Computed values

Within optB88-vdW//rev-vdW-DF2, the reaction CoCp(CO)2* → CoCp(CO)* + CO* on Si-terminated CoSi2(111) precovered with 6.1 Co per nm² (1.49 nm² cell) (remark: the same calculation in rev-vdW-DF2 missed its lab check on clean surfaces' barriers; an adsorbed state may be short-lived; it may split as it lands) is found to have an energy barrier for the surface reaction from the adsorbed initial state of 0.17 eV.
interstitial Rh in amorphous LaAlO3 (total cell charge 0, mean over cells of the lowest-energy site) was studied in r²SCAN (remark: a learned potential made the glass), where its net atomic charge of Rh from Bader analysis equals -0.03 e and its net magnetic moment (spin) equals 1 μ_B.
Within r2SCAN on an unrelaxed geometry taken from a crystal, gaseous Cu(tmeda)(C6F12O3) (C6F12O3 has SMILES [O-]C(OC([O-])(C(F)(F)F)C(F)(F)F)(C(F)(F)F)C(F)(F)F) (from the crystal, s.g. P1, 2 f.u./primitive cell) is found to have a ΔE(S = 1/2 → S = 3/2) of 538 kJ mol⁻¹.
Within r²SCAN, a free-standing 0.44 nm diameter [110] nanowire of Os2Al3 (I4/mmm) (5 atoms per repeat, as Al3Os2, 300 K, current along the wire) (remark: not checked against measurements; partly reconstructed from the ideal cut; magnetic here, unlike the bulk, perhaps spuriously) is found to have a ballistic conductance of 0.979 G₀, a ballistic conductance per unit cross-sectional area of 0.488 ×10¹⁵ S/m², an area-normalized ballistic conductance relative to bulk of 0.874, a conductivity relative to bulk at the same constant relaxation time of 0.945 and a majority-spin fraction of the ballistic conductance of 96 %.